First-principles data

1. yttrium manganese oxide Y3MnO7 [C222_1]: r2SCAN+U effective density of valence states at 300 K 1.5e+20 per cm³, distance to the next valence band of its spin 0.00 eV, distance to the valence top of the other spin 0.05 eV